tantalum tungsten nitride (Ta3W3N4) [P4mm] / GGA-PBEsol / N(E) within ~0.2 eV of EF: 0.290 states/eV per atom